Computed values

When Pb2MgZnS4 (Pmm2) (on the lattice of Pb2MgSnS4) is calculated with hybrid DFT (HSE06), the computed band gap is 1.52 eV.
When MnGeBr₄ (C2/m) (using the MnGeCl₄ cell parameters) is calculated with hybrid DFT (HSE06), the computed band gap is 3.11 eV.
We ran DFT (PBEsol) on NiAs-type IrSn ((112̄0) in-plane biaxial strain of -1.5%) and found that its computed band gap is 0.00 eV.
We ran HSE06+D3(BJ) on PuBr3-type NdBr₃ and found that its computed band gap is 2.77 eV.
When Te₃As₄ (R3̄m) is calculated with HSE06+D3(BJ), the computed band gap is 0.00 eV.
When a freestanding sheet of GeSeTe is calculated with DFT (r2SCAN), the computed band gap is 0.00 eV.
We ran AM05 on Nb₂V₂Pt (P2/m) and found that its computed band gap is 0.00 eV.
When HfPd (P4/nmm) ((110) in-plane biaxial strain of +1.5%) is calculated with hybrid DFT (HSE06), the computed band gap is 0.00 eV.
In experiments on Li2ZnSiS4 (orthorhombic), the band gap is 3.9 eV. We ran hybrid DFT (HSE06) on Li₂ZnSiS₄ (I4̄) and found that its computed band gap is 4.37 eV.
We ran hybrid DFT (HSE06) on TaMo (Pm-3m) (on the lattice of MoW) and found that its computed band gap is 0.00 eV.
We ran HSE06+D3 on W3Se3S2Te (Cm) (+2.25% shear strain between [100] and [010]) and found that its computed band gap is 1.35 eV.
When ZrMoSiC₃ (P3m1) is calculated with hybrid DFT (HSE06), the computed band gap is 0.00 eV.
In the lab, P (black phosphorus, Cmce) shows a band gap of 0.31 eV (single crystal, direct, bulk). We ran HSE06+D3(BJ) on P (R3̄m) and found that its computed band gap is 0.00 eV.
We ran HISS on OsS₂Br₁₂ (C2/m) (P = 0.5 GPa) and found that its computed band gap is 1.81 eV.
We ran DFT-LDA on Ni3AuSn3 (Cm) and found that its computed band gap is 0.00 eV.
We ran DD-r2SCANH on CaHfNb₂O₈ (I4̄m2) and found that its computed band gap is 5.93 eV.